| crystal | functional | remark | log₁₀ of the forward rate constant kf (s⁻¹) at 200 °C | log₁₀ of the forward rate constant kf (s⁻¹) at 300 °C | log₁₀ of the forward rate constant kf (s⁻¹) at 400 °C | log10(k_rev/s⁻¹) at 300 °C, per site at unit coverages |
|---|---|---|---|---|---|---|
| CH3CH(C)NCHCNC* → CH3CH(C)NCHC* + CN* on Ni(111) | harmonic transition-state theory on rev-vdW-DF2 | this method missed its lab check on barriers | 6.8 | 8.0 | 8.8 | 4.8 |